First-principles data

Cu2HgIn2S5 in Cm by r²SCAN → theoretical density 5.39 g/cm^3, ΔE vs. competing phases 13 meV/atom, cohesive energy 3.33 eV/atom
CaMg6Ga2 in No. 123 by r²SCAN → formation energy from the elements -0.19 eV/atom
Ag2InBSe4 in No. 82 by a search for surface states (r2SCAN) → calculated energy depth to which empty surface states extend into the bandgap 0.00 eV, calculated extension of filled surface states into the gap from the valence band edge 0.00 eV, calculated energy range of the band gap covered by surface states 0.00 eV
sulvanite-type copper tantalum telluride by the study of doping limits (r2SCAN+rVV10, against HSE06's band edges) → n-type doping limit below the CBM 0.24 eV, p-type doping limit above the VBM -0.29 eV, lower of the n-type and p-type doping limits -0.29 eV
Ba2GeAs2 in P21/c by r²SCAN → electronic dielectric permittivity εel (r2SCAN meta-GGA) 9.98
ZnV3O(PO4)3 in No. 4 by r2SCAN+U → formation energy from the elements -2.43 eV/atom
SrSnTeO6 in No. 149 by r²SCAN → shear modulus of elasticity 48 GPa, Young's modulus E 124 GPa
CaTi4N5 in No. 87 by r²SCAN → shear modulus of elasticity 175 GPa, Young's modulus E 424 GPa
Mg2ZnTe3 in No. 9 by r2SCAN+rVV10 → formation energy from the elements -0.85 eV/atom
Nb4FeP in No. 97 by r²SCAN → theoretical density 8.03 g/cm^3, ΔE vs. competing phases 5 meV/atom, cohesive energy 6.12 eV/atom, electronic DOS g(EF) 0.68 per eV per atom
half-Heusler MgPtSb(110) slab by r²SCAN → vacuum work function 4.41 eV
Ca3InO in Pm-3m, (100) surface by r²SCAN (remark: on the Ca2O side of (100), next to Ca) → DFT-r2SCAN reaction barrier for H2 dissociation starting from the free molecule and clean surface 0.302 eV, transition-state energy ETS for dissociative adsorption of H2 (r²SCAN) 0.30 eV
LiMg2Ag2 in No. 63 by r²SCAN → bulk modulus K 56 GPa
Na2GeO3 in Cmc21 by r2SCAN+rVV10 → formation energy from the elements -1.98 eV/atom
Ca2Bi in I4/mmm by r2SCAN+rVV10 → calculated Eg^dir 0.29 eV
BaInF5 in P212121 by r²SCAN → bulk modulus K 67 GPa